DFT results

r2SCAN+U predicts that SrCr3O(PO4)3 (P21/m) has a volume of 12.0 Å³/atom.